DFT results

* RbLaSeTe (space group R3m, rhombohedral): LDA direction-averaged hole mass mh (harmonic mean) 0.520 m_0
* MgHgS2 (space group Pmn21): PBEsol+D3(BJ) (remark: doubtful) direction-averaged hole mass mh (harmonic mean) 0.608 m_0